DFT results

| Formula | Space group | System | Method | Result |
|---|---|---|---|---|
| Cs₃Mn₄Sb₂Cl₁₇ | P3̄m1 | - | hybrid DFT (HSE06) | E_g^HSE06 2.73 eV |
| BaZnOS (barium zinc oxysulfide) | Cmcm | start: r²SCAN | G₀W₀@r2SCAN | minimum over k of E_c(k) − E_v(k) in r2SCAN-based G0W0 4.16 eV; difference between the direct and fundamental band gaps (G0W0 from r2SCAN) 0.28 eV |
| Cr₃F₇ | Cmmm | - | r2SCAN+U | maximum on-site magnetic moment 2.88 Bohr magnetons; J_s 0.00 T; energy gain of the FM state over the most stable alternative spin configuration -119 meV per magnetic atom |
| Eu₂Lu₄Zn₃Al₃ | I4/mmm | - | DFT (r2SCAN) | E_f -0.35 eV atom⁻¹ |